Relaxed structures from a DFT study of F on O's site next to La on Hf's site in HfSiO4 (I41/amd)

They can include metastable forms and reference structures, such as a clean host or a free molecule. Learned potentials proposed many of the starting structures, and made any amorphous part.

A periodic cell (FHf29LaO119Si30, charge +1, net moment 1 μB), relaxed in HSE06:
180
Lattice="9.8859 3.2953 8.9375 3.2953 -9.8859 -8.9375 -3.2953 9.8859 -8.9375" pbc="T T T"
O -0.011 1.176 -15.949
O 1.22 -3.305 -14.509
O 1.207 -0.021 -13.817
Hf 3.284 0.009 -13.412
Si 0.003 3.274 -13.366
O 3.308 -2.077 -13.056
O 3.307 2.099 -12.99
O 0.012 2.066 -12.297
O -0.007 4.497 -12.318
Si 3.326 -3.304 -12.004
Si 3.298 3.32 -11.92
O 2.079 0.032 -11.514
O 4.5 0.044 -11.519
O -2.086 6.584 -11.479
O 2.025 -3.32 -11.039
O 4.571 -3.306 -10.993
O 2.083 3.342 -10.853
O 4.515 3.35 -10.853
Si 3.295 -6.826 -10.526
Si 3.292 0.133 -10.442
Hf 0.014 3.286 -10.416
Hf 6.579 3.296 -10.426
O 6.578 -1.205 -10.024
O 0.009 1.191 -10
O 6.573 1.217 -10.012
O 0.011 5.379 -10.011
F 3.315 -5.539 -9.504
O 3.294 1.353 -9.393
O 3.284 -7.866 -9.328
O 3.29 -1 -9.309
O 3.316 5.417 -9.343
La 3.239 -3.211 -8.929
Si 6.576 0 -8.938
Hf 9.86 3.235 -8.931
Hf 3.304 3.345 -8.942
Si 0.008 6.597 -8.945
O 5.523 -3.307 -8.563
O 1.229 3.302 -8.531
O 5.38 3.312 -8.523
O 7.799 3.281 -8.521
O 5.325 -6.553 -7.881
O 1.198 -0.025 -7.854
O 7.797 -0.01 -7.876
O -1.206 6.593 -7.874
O 1.226 6.609 -7.871
O 5.374 0.014 -7.847
Si 0.016 3.286 -7.464
Hf 3.317 6.573 -7.458
Si 6.673 -3.293 -7.446
Hf 3.289 0.045 -7.422
Si 6.588 3.291 -7.447
Hf 3.295 -6.673 -7.323
O 3.298 2.109 -7.039
O 9.875 2.055 -7.031
O 3.311 4.53 -7.026
O 3.259 -4.589 -6.906
O 3.263 -2.013 -6.853
O 6.61 -4.503 -6.367
O 6.61 -2.083 -6.362
O 0.002 2.075 -6.385
O 6.591 2.083 -6.368
O 0.013 4.502 -6.401
O 6.604 4.51 -6.38
O -0.019 8.684 -6.391
Hf 6.584 -0.001 -5.963
Si 3.305 3.308 -5.958
Hf 0.008 6.597 -5.994
Hf 6.6 -6.571 -5.949
Si 3.286 -3.314 -5.898
Si 9.878 3.252 -5.944
Hf 6.591 6.566 -5.935
O 8.668 -0.011 -5.589
O 2.109 6.632 -5.572
O 4.523 6.6 -5.564
O 4.508 -6.643 -5.512
O 4.513 0.046 -5.52
O 2.066 0.059 -5.529
O 8.675 6.512 -5.507
O 8.679 -3.316 -4.891
O 2.09 3.306 -4.892
O 4.518 3.292 -4.885
O 8.668 3.286 -4.874
O 2.073 9.872 -4.889
O 2.078 -3.315 -4.817
O 4.514 -3.318 -4.842
Hf 6.588 -3.288 -4.469
Si 3.287 0.014 -4.465
Si 9.879 -0.01 -4.527
Hf 0.005 3.288 -4.526
Hf 6.595 3.285 -4.467
Si 3.313 6.605 -4.479
O 6.586 -5.364 -4.067
O -0.027 1.207 -4.058
O 0.026 5.357 -4.123
O 6.582 5.362 -4.053
O 6.611 -1.207 -4.039
O 6.626 1.214 -4.04
O 6.592 7.783 -4.033
O 9.842 -1.23 -3.459
O 9.849 1.207 -3.453
O 9.891 -5.381 -3.393
O 3.277 -1.205 -3.395
O 3.286 1.219 -3.378
O 3.329 5.375 -3.426
O 3.343 7.82 -3.411
Hf 3.299 -3.297 -2.963
Hf 9.862 -3.317 -2.999
Si 6.603 0.005 -2.968
Hf 3.318 3.302 -2.988
Hf 9.879 3.294 -2.975
Si 6.597 6.568 -2.968
Hf 3.286 9.887 -2.97
O 5.378 -3.28 -2.555
O 7.801 -3.282 -2.564
O 11.956 -3.346 -2.583
O 1.222 3.216 -2.591
O 5.379 3.283 -2.566
O 7.802 3.303 -2.564
O 5.373 9.876 -2.558
O 1.188 -0.002 -1.909
O 5.358 0.013 -1.921
O 5.389 6.569 -1.894
O 7.818 6.566 -1.905
O 7.797 0.008 -1.844
Hf 9.906 -0.014 -1.652
Si 6.588 -3.263 -1.488
Hf 3.249 0.005 -1.511
Si 6.59 3.297 -1.492
Hf 3.313 6.594 -1.498
Si 6.583 9.863 -1.482
O 9.906 -4.502 -1.072
O 3.292 -2.073 -1.079
O 9.882 -2.078 -1.118
O 3.274 2.078 -1.062
O 9.846 2.056 -1.106
O 3.284 4.499 -1.1
O 6.561 -2.057 -0.406
O 6.577 2.08 -0.42
O 6.592 4.497 -0.409
O 6.596 8.655 -0.412
O 6.577 11.076 -0.412
Si 9.911 -3.275 -0.013
Hf 6.438 0.034 -0.031
Si 3.267 3.305 -0.002
Si 9.879 3.259 -0.005
Hf 6.622 6.578 -0.004
O 10.71 0.013 0.313
O 2.039 0.003 0.409
O 4.446 0.001 0.407
O 4.605 6.592 0.444
O 8.694 6.575 0.402
O 8.349 -0.243 0.782
O 11.15 -3.245 1.046
O 8.707 -3.272 1.074
O 8.662 3.243 1.07
O 4.476 3.309 1.078
Si 3.237 0.014 1.491
Hf 6.576 3.314 1.488
Hf 6.586 9.857 1.474
Si 9.767 -0.049 1.593
O 6.631 -1.169 1.912
O 6.479 1.253 1.911
O 6.624 5.37 1.907
O 6.621 7.797 1.907
O 9.94 -1.244 2.64
O 3.261 1.23 2.559
O 9.861 1.194 2.599
Si 6.587 0.075 3.002
Hf 9.88 3.285 2.978
Si 6.602 6.584 2.976
O 5.371 3.318 3.396
O 7.796 3.283 3.388
O 7.81 0.045 4.049
O 7.81 6.588 4.053
Hf 9.898 -0.014 4.521
Si 6.587 3.295 4.468
O 9.886 2.073 4.883
O 6.577 2.081 5.541
Si 9.865 3.282 5.949
O 8.659 3.282 7.032

A periodic cell (FHf29LaO119Si30), relaxed in HSE06:
180
Lattice="9.8859 3.2953 8.9375 3.2953 -9.8859 -8.9375 -3.2953 9.8859 -8.9375" pbc="T T T"
O -0.002 1.175 -15.944
O 1.208 -3.302 -14.482
O 1.21 -0.028 -13.811
Hf 3.291 0.006 -13.407
Si 0.002 3.271 -13.368
O 3.295 -2.078 -13.046
O 3.31 2.101 -12.986
O 0.009 2.063 -12.3
O -0.002 4.497 -12.321
Si 3.294 -3.307 -11.989
Si 3.303 3.322 -11.918
O 2.085 0.05 -11.511
O 4.505 0.047 -11.51
O -2.087 6.583 -11.494
O 2.008 -3.316 -11.017
O 4.578 -3.315 -11.017
O 2.086 3.348 -10.853
O 4.521 3.355 -10.853
Si 3.297 -6.829 -10.521
Si 3.296 0.147 -10.436
Hf 0.02 3.29 -10.42
Hf 6.587 3.295 -10.429
O 6.587 -1.207 -10.024
O 0.012 1.208 -9.997
O 6.584 1.217 -10.01
O 0 5.379 -10.011
F 3.304 -5.547 -9.496
O 3.301 1.37 -9.392
O 3.292 -7.872 -9.326
O 3.291 -0.981 -9.301
O 3.308 5.418 -9.345
La 3.291 -3.204 -8.943
Si 0.003 -0.009 -8.931
Si 6.585 0 -8.939
Hf 3.31 3.36 -8.932
Si -0.001 6.594 -8.94
O 5.565 -3.318 -8.57
O 1.233 3.308 -8.527
O 5.389 3.315 -8.523
O 7.811 3.286 -8.52
O 5.331 -6.554 -7.879
O 7.804 -0.012 -7.872
O -1.214 6.592 -7.865
O 1.214 6.598 -7.867
O 1.206 0.006 -7.842
O 5.383 0.017 -7.848
Si 0.021 3.29 -7.46
Si 6.702 -3.298 -7.445
Hf 3.295 0.049 -7.417
Si 6.598 3.299 -7.447
Hf 3.299 6.617 -7.449
Hf 3.296 -6.668 -7.321
O 3.303 2.115 -7.033
O 9.879 2.053 -7.029
O 3.311 4.539 -7.023
O 3.292 -4.597 -6.908
O 3.291 -2.005 -6.849
O 6.625 -4.506 -6.366
O 6.622 -2.085 -6.368
O 0.007 2.081 -6.378
O 6.6 2.089 -6.372
O 0.008 4.504 -6.395
O 6.606 4.517 -6.379
O -0.009 8.683 -6.386
Hf 6.588 0.002 -5.961
Si 3.307 3.32 -5.956
Hf 0 6.597 -5.979
Hf 6.578 6.592 -5.951
Hf 6.604 -6.578 -5.946
Si 3.29 -3.315 -5.908
Si 9.883 3.251 -5.94
O 8.669 -0.011 -5.561
O 4.512 6.602 -5.56
O 4.51 -6.651 -5.511
O 2.07 0.056 -5.523
O 4.514 0.054 -5.524
O 8.673 6.525 -5.51
O 2.087 6.593 -5.548
O 8.681 -3.312 -4.893
O 2.093 3.311 -4.886
O 4.52 3.297 -4.884
O 8.671 3.283 -4.873
O 2.068 9.889 -4.875
O 2.069 -3.326 -4.842
O 4.511 -3.322 -4.841
Hf 6.587 -3.286 -4.472
Si 3.292 0.013 -4.462
Si 9.874 -0.009 -4.476
Hf 0.005 3.29 -4.521
Hf 6.598 3.292 -4.469
Si 3.303 6.594 -4.476
O 6.588 -5.365 -4.069
O 6.576 -1.208 -4.059
O -0.016 1.204 -4.053
O 6.595 1.218 -4.057
O 0.001 5.353 -4.113
O 6.584 5.37 -4.058
O 6.6 7.792 -4.057
O 9.892 -5.378 -3.396
O 3.284 -1.21 -3.398
O 9.836 -1.232 -3.416
O 3.293 1.218 -3.376
O 9.84 1.21 -3.409
O 3.345 5.369 -3.418
O 3.335 7.814 -3.412
Hf 3.291 -3.297 -2.968
Hf 9.864 -3.301 -2.992
Si 6.575 0.005 -2.985
Hf 3.323 3.298 -2.985
Hf 9.887 3.278 -2.966
Si 6.603 6.58 -2.981
Hf 3.289 9.886 -2.983
O 11.959 -3.359 -2.579
O 5.374 -3.28 -2.555
O 7.798 -3.29 -2.572
O 1.225 3.222 -2.584
O 5.384 3.286 -2.567
O 7.806 3.298 -2.56
O 5.374 9.876 -2.568
O 1.201 -0.011 -1.907
O 5.355 0.007 -1.917
O 7.78 0.002 -1.906
O 5.397 6.585 -1.905
O 7.824 6.578 -1.916
Si 6.589 -3.268 -1.492
Hf 3.28 0.003 -1.493
Hf 9.853 -0.01 -1.508
Si 6.593 3.294 -1.489
Hf 3.322 6.592 -1.509
Si 6.585 9.863 -1.492
O 9.908 -4.512 -1.069
O 3.286 -2.078 -1.075
O 9.882 -2.097 -1.098
O 3.273 2.082 -1.062
O 9.887 2.08 -1.08
O 3.297 4.499 -1.097
O 6.585 -2.061 -0.415
O 6.569 2.086 -0.413
O 6.597 4.502 -0.413
O 6.601 8.657 -0.415
O 6.58 11.073 -0.415
Si 9.907 -3.292 -0.003
Hf 6.538 0.012 -0.005
Si 3.274 3.304 0.001
Hf 6.636 6.579 -0.009
Hf 6.581 13.115 0.008
O 2.056 -0.001 0.417
O 4.472 0.014 0.406
O 10.905 -0.041 0.37
O 4.636 6.591 0.448
O 8.701 6.577 0.403
O 8.539 0.005 0.451
O 8.698 -3.287 1.075
O 11.144 -3.263 1.057
O 4.482 3.306 1.082
O 8.669 3.276 1.075
Si 3.269 0.012 1.489
Si 9.768 -0.011 1.495
Hf 6.586 3.293 1.488
Hf 6.587 9.854 1.492
O 6.547 -1.207 1.913
O 6.537 1.225 1.914
O 6.632 5.362 1.911
O 6.632 7.794 1.91
O 9.837 -1.219 2.578
O 3.27 1.227 2.563
O 9.855 1.202 2.57
Si 6.567 0.009 2.982
Hf 9.884 3.281 2.978
Si 6.607 6.578 2.978
O 5.378 3.303 3.395
O 7.803 3.285 3.392
O 7.788 0.014 4.048
O 7.811 6.588 4.058
Hf 9.877 -0.011 4.471
Si 6.593 3.294 4.468
O 9.888 2.07 4.876
O 6.588 2.085 5.546
Si 9.879 3.276 5.95
O 8.67 3.279 7.031

A periodic cell (FHf29LaO119Si30, charge +1, net moment 1 μB), relaxed in DD-r2SCAN (26.9% exact exchange):
180
Lattice="9.8282 3.2761 8.9057 3.2761 -9.8282 -8.9057 -3.2761 9.8282 -8.9057" pbc="T T T"
O -0.012 1.165 -15.888
O 1.215 -3.289 -14.453
O 1.201 -0.025 -13.77
Hf 3.267 0.006 -13.362
Si 0.003 3.252 -13.319
O 3.29 -2.066 -13.003
O 3.287 2.082 -12.936
O 0.013 2.05 -12.257
O -0.008 4.47 -12.277
Si 3.31 -3.289 -11.962
Si 3.279 3.298 -11.875
O 2.064 0.029 -11.467
O 4.475 0.043 -11.472
O -2.073 6.541 -11.431
O 2.014 -3.306 -11.005
O 4.55 -3.295 -10.958
O 2.069 3.323 -10.816
O 4.49 3.33 -10.815
Si 3.276 -6.788 -10.483
Si 3.272 0.131 -10.402
Hf 0.015 3.264 -10.378
Hf 6.539 3.273 -10.386
O 6.539 -1.203 -9.983
O 0.01 1.182 -9.959
O 6.534 1.208 -9.97
O 0.01 5.343 -9.97
F 3.3 -5.516 -9.46
O 3.273 1.346 -9.361
O 3.264 -7.827 -9.296
O 3.272 -0.995 -9.276
O 3.297 5.384 -9.309
La 3.224 -3.199 -8.897
Si 6.536 -0.003 -8.904
Hf 9.8 3.211 -8.896
Hf 3.285 3.329 -8.905
Si 0.007 6.555 -8.912
O 5.495 -3.293 -8.527
O 1.224 3.281 -8.494
O 5.347 3.29 -8.486
O 7.754 3.258 -8.484
O 5.293 -6.517 -7.856
O 7.753 -0.014 -7.851
O 1.192 -0.028 -7.828
O 5.341 0.011 -7.82
O -1.202 6.551 -7.85
O 1.219 6.568 -7.845
Si 6.637 -3.277 -7.416
Hf 3.27 0.045 -7.394
Si 0.017 3.265 -7.436
Si 6.549 3.267 -7.418
Hf 3.295 6.547 -7.427
Hf 3.276 -6.638 -7.299
O 9.816 2.036 -7
O 3.279 2.095 -7.007
O 3.292 4.507 -6.993
O 3.237 -4.567 -6.872
O 3.241 -2.001 -6.82
O 0.003 2.059 -6.364
O 0.012 4.475 -6.38
O 6.565 4.481 -6.36
O -0.02 8.629 -6.37
O 6.574 -4.483 -6.345
O 6.572 -2.072 -6.34
O 6.552 2.066 -6.345
Hf 0.01 6.555 -5.972
Hf 6.561 -6.537 -5.925
Si 3.266 -3.296 -5.872
Hf 6.545 -0.005 -5.939
Si 9.82 3.229 -5.921
Si 3.287 3.29 -5.934
Hf 6.552 6.522 -5.912
O 8.615 -0.015 -5.565
O 4.483 -6.607 -5.489
O 4.489 0.044 -5.494
O 2.052 0.059 -5.503
O 8.622 6.469 -5.483
O 2.092 6.585 -5.542
O 4.498 6.563 -5.537
O 8.627 -3.302 -4.876
O 2.077 3.285 -4.875
O 4.494 3.269 -4.869
O 8.615 3.264 -4.858
O 2.059 9.812 -4.871
O 2.062 -3.299 -4.8
O 4.489 -3.301 -4.826
Hf 6.551 -3.272 -4.451
Si 9.821 -0.014 -4.512
Hf 0.006 3.267 -4.507
Si 3.293 6.562 -4.46
Si 3.267 0.012 -4.447
Hf 6.556 3.261 -4.448
O 0.027 5.32 -4.104
O 6.548 -5.334 -4.047
O 6.573 -1.205 -4.016
O -0.029 1.199 -4.035
O 6.589 1.204 -4.017
O 6.543 5.325 -4.033
O 6.555 7.735 -4.012
O 9.783 -1.228 -3.451
O 9.835 -5.352 -3.384
O 3.257 -1.203 -3.386
O 3.266 1.211 -3.367
O 9.79 1.198 -3.446
O 3.315 5.338 -3.415
O 3.323 7.771 -3.399
Hf 9.806 -3.302 -2.987
Si 6.564 0.001 -2.952
Hf 3.299 3.28 -2.975
Hf 9.822 3.273 -2.964
Si 6.56 6.525 -2.956
Hf 3.265 9.825 -2.961
Hf 3.28 -3.282 -2.95
O 7.758 -3.268 -2.55
O 11.886 -3.324 -2.564
O 1.217 3.197 -2.573
O 5.345 -3.265 -2.541
O 5.347 3.257 -2.549
O 7.758 3.279 -2.548
O 5.339 9.814 -2.543
O 1.18 -0.006 -1.904
O 5.324 0.008 -1.913
O 5.359 6.526 -1.889
O 7.776 6.522 -1.901
O 7.751 0.004 -1.834
Hf 9.849 -0.016 -1.653
Si 6.551 -3.248 -1.482
Hf 3.228 0.002 -1.503
Si 6.553 3.271 -1.484
Hf 3.298 6.552 -1.491
Si 6.543 9.801 -1.474
O 9.848 -4.479 -1.063
O 3.272 -2.063 -1.069
O 9.822 -2.065 -1.109
O 9.788 2.038 -1.098
O 3.253 2.061 -1.051
O 3.269 4.471 -1.09
O 6.526 -2.043 -0.412
O 6.54 2.06 -0.419
O 6.554 4.466 -0.408
O 6.557 8.597 -0.412
O 6.537 11.008 -0.412
Si 9.852 -3.257 -0.012
Hf 6.391 0.024 -0.023
Si 9.822 3.236 -0.004
Si 3.25 3.282 0
Hf 6.586 6.534 -0.002
O 10.647 0.016 0.31
O 2.022 -0.001 0.414
O 4.415 0 0.41
O 4.583 6.55 0.45
O 8.643 6.532 0.406
O 8.33 -0.241 0.764
O 11.086 -3.226 1.037
O 8.655 -3.251 1.069
O 8.611 3.218 1.064
O 4.453 3.283 1.073
Si 3.214 0.011 1.489
Hf 6.539 3.286 1.486
Hf 6.548 9.794 1.47
Si 9.739 -0.048 1.598
O 6.59 -1.169 1.899
O 6.451 1.234 1.907
O 6.588 5.331 1.907
O 6.585 7.748 1.907
O 3.239 1.221 2.548
O 9.888 -1.242 2.629
O 9.811 1.188 2.592
Si 6.544 0.049 2.986
Hf 9.823 3.267 2.971
Si 6.565 6.54 2.968
O 5.34 3.291 3.389
O 7.754 3.258 3.382
O 7.765 0.031 4.028
O 7.767 6.545 4.038
Hf 9.836 -0.018 4.512
Si 6.55 3.27 4.454
O 9.826 2.056 4.872
O 6.541 2.063 5.52
Si 9.805 3.26 5.93
O 8.605 3.26 7.006

A periodic cell (FHf29LaO119Si30), relaxed in DD-r2SCAN (26.9% exact exchange):
180
Lattice="9.8282 3.2761 8.9057 3.2761 -9.8282 -8.9057 -3.2761 9.8282 -8.9057" pbc="T T T"
O -0.003 1.166 -15.884
O 1.202 -3.284 -14.425
O 1.204 -0.03 -13.766
Hf 3.27 0.004 -13.358
Si 0.001 3.25 -13.321
O 3.275 -2.066 -12.994
O 3.29 2.085 -12.934
O 0.009 2.048 -12.26
O -0.002 4.47 -12.281
Si 3.274 -3.29 -11.947
Si 3.283 3.302 -11.874
O 2.07 0.048 -11.465
O 4.479 0.045 -11.464
O -2.075 6.542 -11.447
O 1.993 -3.302 -10.983
O 4.553 -3.301 -10.982
O 2.072 3.328 -10.817
O 4.495 3.335 -10.817
Si 3.277 -6.789 -10.48
Si 3.275 0.144 -10.398
Hf 0.02 3.269 -10.383
Hf 6.548 3.274 -10.39
O 6.547 -1.203 -9.983
O 0.012 1.201 -9.957
O 6.544 1.21 -9.969
O -0.001 5.344 -9.97
F 3.286 -5.523 -9.452
O 3.28 1.362 -9.362
O 3.271 -7.831 -9.295
O 3.271 -0.976 -9.27
O 3.288 5.384 -9.314
La 3.271 -3.192 -8.91
Si 6.545 -0.003 -8.906
Hf 3.29 3.341 -8.898
Si -0.002 6.553 -8.907
O 5.535 -3.303 -8.536
O 1.227 3.287 -8.491
O 5.355 3.294 -8.487
O 7.765 3.265 -8.485
O 5.297 -6.516 -7.856
O 1.199 0.004 -7.817
O 5.349 0.015 -7.822
O 7.76 -0.014 -7.847
O -1.209 6.552 -7.84
O 1.208 6.557 -7.842
Si 6.664 -3.28 -7.417
Hf 3.274 0.047 -7.39
Si 0.021 3.268 -7.432
Si 6.558 3.278 -7.419
Hf 3.28 6.577 -7.421
Hf 3.276 -6.632 -7.299
O 9.821 2.037 -6.999
O 3.282 2.1 -7.003
O 3.29 4.513 -6.993
O 3.272 -4.574 -6.875
O 3.271 -1.993 -6.817
O 0.006 2.065 -6.358
O 6.561 2.073 -6.352
O 0.007 4.477 -6.376
O 6.567 4.491 -6.359
O -0.01 8.629 -6.366
O 6.587 -4.484 -6.345
O 6.583 -2.072 -6.348
Hf -0.001 6.557 -5.957
Hf 6.564 -6.541 -5.924
Si 3.27 -3.297 -5.884
Hf 6.548 0.001 -5.939
Si 9.824 3.229 -5.918
Si 3.287 3.299 -5.934
Hf 6.54 6.552 -5.928
O 4.485 -6.615 -5.488
O 8.615 -0.013 -5.537
O 2.054 0.056 -5.498
O 4.488 0.053 -5.498
O 8.62 6.484 -5.487
O 2.072 6.552 -5.523
O 4.487 6.563 -5.535
O 8.628 -3.295 -4.878
O 2.078 3.289 -4.871
O 4.495 3.275 -4.87
O 8.618 3.262 -4.859
O 2.053 9.83 -4.86
O 2.054 -3.309 -4.826
O 4.486 -3.304 -4.826
Hf 6.548 -3.269 -4.455
Si 9.815 -0.011 -4.459
Hf 0.005 3.269 -4.502
Hf 6.559 3.271 -4.452
Si 3.283 6.554 -4.459
Si 3.271 0.012 -4.445
O 0 5.318 -4.095
O 6.549 -5.334 -4.049
O 6.537 -1.204 -4.039
O -0.017 1.198 -4.031
O 6.556 1.21 -4.038
O 6.545 5.335 -4.038
O 6.562 7.746 -4.037
O 9.835 -5.347 -3.387
O 3.263 -1.207 -3.389
O 9.776 -1.228 -3.407
O 3.272 1.211 -3.366
O 9.78 1.203 -3.4
O 3.327 5.334 -3.409
O 3.316 7.768 -3.402
Hf 3.27 -3.28 -2.956
Hf 9.806 -3.283 -2.979
Si 6.535 0.003 -2.973
Hf 3.303 3.277 -2.974
Hf 9.829 3.258 -2.955
Si 6.565 6.54 -2.969
Hf 3.269 9.827 -2.971
O 7.753 -3.272 -2.558
O 11.887 -3.337 -2.562
O 1.218 3.205 -2.567
O 5.35 3.265 -2.553
O 5.34 9.815 -2.554
O 5.34 -3.263 -2.54
O 7.761 3.277 -2.546
O 1.194 -0.013 -1.903
O 5.32 0.006 -1.913
O 7.733 0.001 -1.901
O 5.365 6.545 -1.9
O 7.78 6.537 -1.912
Si 6.55 -3.25 -1.485
Hf 3.259 0.001 -1.486
Hf 9.792 -0.011 -1.502
Si 6.554 3.272 -1.482
Hf 3.304 6.552 -1.502
Si 6.545 9.802 -1.486
O 9.85 -4.489 -1.06
O 3.265 -2.066 -1.066
O 9.82 -2.085 -1.09
O 3.253 2.066 -1.053
O 9.828 2.064 -1.072
O 3.28 4.472 -1.089
O 6.546 -2.048 -0.417
O 6.529 2.071 -0.414
O 6.558 4.475 -0.415
O 6.562 8.602 -0.416
O 6.54 11.007 -0.416
Si 9.847 -3.274 -0.002
Hf 6.496 0.01 -0.004
Si 3.256 3.284 0.002
Si 9.831 3.265 0.008
Hf 6.599 6.538 -0.007
Hf 6.541 13.035 0.009
O 2.041 -0.004 0.421
O 4.445 0.012 0.409
O 10.837 -0.046 0.373
O 8.649 6.536 0.406
O 8.485 0.005 0.455
O 4.612 6.551 0.453
O 11.08 -3.244 1.049
O 8.645 -3.27 1.069
O 4.457 3.285 1.076
O 8.615 3.255 1.067
Si 3.249 0.01 1.485
Si 9.708 -0.013 1.492
Hf 6.547 3.272 1.483
Hf 6.548 9.794 1.488
O 6.506 -1.203 1.911
O 6.495 1.218 1.912
O 6.595 5.327 1.909
O 6.595 7.747 1.909
O 9.777 -1.215 2.567
O 3.249 1.219 2.551
O 9.797 1.195 2.558
Si 6.527 0.008 2.972
Hf 9.825 3.26 2.968
Si 6.569 6.537 2.969
O 5.344 3.282 3.388
O 7.758 3.263 3.385
O 7.743 0.013 4.031
O 7.767 6.547 4.043
Hf 9.818 -0.013 4.456
Si 6.554 3.273 4.454
O 9.829 2.054 4.864
O 6.548 2.069 5.524
Si 9.82 3.254 5.93
O 8.617 3.256 7.003

A periodic cell (FHf29LaO119Si30), relaxed in r2SCAN:
180
Lattice="9.8719 3.2906 8.956 3.2906 -9.8719 -8.956 -3.2906 9.8719 -8.956" pbc="T T T"
O -0.003 1.175 -15.975
O 1.21 -3.298 -14.508
O 1.211 -0.03 -13.842
Hf 3.285 0.004 -13.434
Si 0.001 3.265 -13.397
O 3.289 -2.073 -13.069
O 3.304 2.092 -13.009
O 0.009 2.055 -12.328
O -0.003 4.493 -12.349
Si 3.288 -3.305 -12.014
Si 3.297 3.316 -11.941
O 2.078 0.046 -11.532
O 4.502 0.043 -11.531
O -2.082 6.571 -11.514
O 2 -3.315 -11.043
O 4.576 -3.314 -11.042
O 2.078 3.344 -10.876
O 4.517 3.35 -10.876
Si 3.291 -6.822 -10.54
Si 3.29 0.146 -10.458
Hf 0.02 3.284 -10.441
Hf 6.577 3.288 -10.449
O 6.577 -1.211 -10.041
O 0.013 1.208 -10.015
O 6.573 1.217 -10.027
O -0.002 5.366 -10.029
F 3.299 -5.545 -9.504
O 3.295 1.372 -9.415
O 3.303 5.405 -9.365
O 3.286 -7.87 -9.347
O 3.285 -0.981 -9.32
La 3.286 -3.204 -8.96
Si 6.574 -0.003 -8.956
Si -0.002 6.582 -8.957
Hf 3.305 3.356 -8.948
O 5.558 -3.317 -8.586
O 1.235 3.302 -8.541
O 5.376 3.309 -8.537
O 7.802 3.279 -8.535
O 5.319 -6.546 -7.898
O 1.207 0.005 -7.859
O 5.37 0.015 -7.865
O 7.796 -0.015 -7.889
O -1.217 6.581 -7.882
O 1.216 6.586 -7.885
Si 6.694 -3.295 -7.459
Si 0.021 3.283 -7.474
Si 6.587 3.293 -7.461
Hf 3.294 6.606 -7.464
Hf 3.289 0.046 -7.431
Hf 3.29 -6.66 -7.34
O 9.864 2.045 -7.041
O 3.297 2.106 -7.045
O 3.305 4.534 -7.034
O 3.286 -4.596 -6.915
O 3.286 -2 -6.858
O 6.614 -4.505 -6.379
O 6.61 -2.079 -6.382
O 0.006 2.072 -6.391
O 6.591 2.08 -6.386
O 0.007 4.499 -6.409
O 6.595 4.513 -6.393
O -0.01 8.665 -6.4
Hf 6.593 -6.57 -5.957
Hf 6.577 0.001 -5.972
Si 9.868 3.244 -5.952
Si 3.301 3.312 -5.967
Hf -0.001 6.586 -5.99
Hf 6.569 6.581 -5.962
Si 3.284 -3.312 -5.917
O 8.652 -0.013 -5.571
O 2.079 6.581 -5.556
O 4.509 6.591 -5.568
O 4.507 -6.644 -5.52
O 2.062 0.056 -5.53
O 4.51 0.053 -5.531
O 8.656 6.513 -5.519
O 2.061 -3.323 -4.852
O 4.508 -3.319 -4.851
O 8.664 -3.31 -4.904
O 2.085 3.303 -4.897
O 4.517 3.289 -4.895
O 8.654 3.277 -4.885
O 2.06 9.873 -4.885
Hf 6.577 -3.283 -4.48
Si 3.286 0.012 -4.469
Si 9.859 -0.011 -4.484
Hf 0.005 3.283 -4.528
Hf 6.588 3.285 -4.477
Si 3.297 6.583 -4.484
O 6.577 -5.356 -4.074
O 6.567 -1.211 -4.064
O -0.017 1.205 -4.056
O 6.586 1.218 -4.062
O 0 5.34 -4.119
O 6.573 5.357 -4.062
O 6.59 7.782 -4.062
O 9.879 -5.369 -3.404
O 3.278 -1.214 -3.406
O 9.82 -1.236 -3.425
O 3.287 1.219 -3.383
O 9.824 1.211 -3.418
O 3.341 5.355 -3.427
O 3.33 7.804 -3.42
Hf 3.285 -3.294 -2.973
Hf 9.849 -3.297 -2.997
Si 6.565 0.003 -2.99
Hf 3.318 3.292 -2.99
Hf 9.873 3.272 -2.971
Si 6.593 6.569 -2.986
Hf 3.283 9.87 -2.988
O 11.937 -3.35 -2.579
O 5.362 -3.278 -2.556
O 7.789 -3.288 -2.575
O 1.226 3.221 -2.584
O 5.372 3.279 -2.569
O 7.798 3.292 -2.562
O 5.362 9.86 -2.571
O 1.202 -0.014 -1.912
O 5.343 0.006 -1.922
O 7.771 0.001 -1.91
O 5.385 6.574 -1.909
O 7.816 6.566 -1.921
Si 6.579 -3.265 -1.494
Hf 3.274 0.001 -1.495
Hf 9.838 -0.011 -1.51
Si 6.583 3.287 -1.491
Hf 3.317 6.581 -1.511
Si 6.575 9.846 -1.494
O 9.894 -4.511 -1.068
O 3.28 -2.073 -1.074
O 9.863 -2.092 -1.098
O 3.268 2.073 -1.06
O 9.872 2.071 -1.08
O 3.295 4.494 -1.097
O 6.575 -2.055 -0.417
O 6.558 2.078 -0.415
O 6.587 4.497 -0.415
O 6.592 8.638 -0.417
O 6.57 11.058 -0.417
Si 9.891 -3.289 -0.002
Hf 6.526 0.01 -0.004
Si 3.27 3.298 0.002
Si 9.874 3.279 0.008
Hf 6.628 6.567 -0.008
Hf 6.571 13.092 0.009
O 2.048 -0.004 0.421
O 4.467 0.012 0.41
O 10.887 -0.046 0.373
O 8.685 6.565 0.407
O 8.52 0.005 0.457
O 4.635 6.58 0.455
O 8.681 -3.284 1.077
O 11.131 -3.259 1.057
O 4.479 3.301 1.084
O 8.652 3.269 1.075
Si 3.263 0.01 1.494
Si 9.751 -0.013 1.5
Hf 6.576 3.286 1.492
Hf 6.577 9.838 1.496
O 6.535 -1.211 1.92
O 6.524 1.226 1.921
O 6.624 5.348 1.918
O 6.625 7.784 1.918
O 9.823 -1.222 2.584
O 3.264 1.227 2.568
O 9.842 1.203 2.575
Si 6.556 0.007 2.989
Hf 9.869 3.275 2.986
Si 6.598 6.566 2.985
O 5.365 3.297 3.406
O 7.795 3.277 3.402
O 7.78 0.012 4.055
O 7.803 6.576 4.067
Hf 9.862 -0.012 4.482
Si 6.583 3.287 4.479
O 9.873 2.061 4.889
O 6.577 2.076 5.557
Si 9.863 3.269 5.964
O 8.653 3.27 7.045
